Computed values

When gaseous GeH(OMe) (name: hydrido(methoxo)germanium) is calculated with binary-encounter-Bethe (BEB) theory on Hartree-Fock orbitals with an ωB97M-V threshold (remark: not checked against measurements), the total electron impact ionisation cross-section at 70 eV is 8.16 Å², the total electron impact ionisation cross-section at 100 eV is 7.87 Å², the total electron impact ionisation cross-section at 200 eV is 6.18 Å², the total electron impact ionisation cross-section at 500 eV is 3.60 Å² and the total electron impact ionisation cross-section at 1000 eV is 2.18 Å². When gaseous Pd(acac) (name: (acetylacetonato)palladium) is calculated with binary-encounter-Bethe (BEB) theory on Hartree-Fock orbitals with an ωB97M-V threshold (remark: not checked against measurements; its ionization threshold is unsure; Hartree-Fock's electronic state may differ from DFT's), the total electron impact ionisation cross-section at 70 eV is 19.4 Å², the total electron impact ionisation cross-section at 100 eV is 19.4 Å², the total electron impact ionisation cross-section at 200 eV is 16.1 Å², the total electron impact ionisation cross-section at 500 eV is 9.81 Å² and the total electron impact ionisation cross-section at 1000 eV is 6.05 Å². When gaseous Ni(MeCp)(OH) (name: hydroxo(methylcyclopentadienyl)nickel) is calculated with binary-encounter-Bethe (BEB) theory on Hartree-Fock orbitals with an ωB97M-V threshold (remark: not checked against measurements; its ionization threshold is unsure; Hartree-Fock's electronic state may differ from DFT's), the total electron impact ionisation cross-section at 70 eV is 16.5 Å², the total electron impact ionisation cross-section at 100 eV is 16.6 Å², the total electron impact ionisation cross-section at 200 eV is 13.9 Å², the total electron impact ionisation cross-section at 500 eV is 8.67 Å² and the total electron impact ionisation cross-section at 1000 eV is 5.41 Å². When gaseous SiCl3(NHMe) (name: trichloro(methylamino)silane) is calculated with binary-encounter-Bethe (BEB) theory on Hartree-Fock orbitals with an ωB97M-V threshold (remark: not checked against measurements), the total electron impact ionisation cross-section at 70 eV is 16.2 Å², the total electron impact ionisation cross-section at 100 eV is 15.8 Å², the total electron impact ionisation cross-section at 200 eV is 12.4 Å², the total electron impact ionisation cross-section at 500 eV is 7.17 Å² and the total electron impact ionisation cross-section at 1000 eV is 4.32 Å².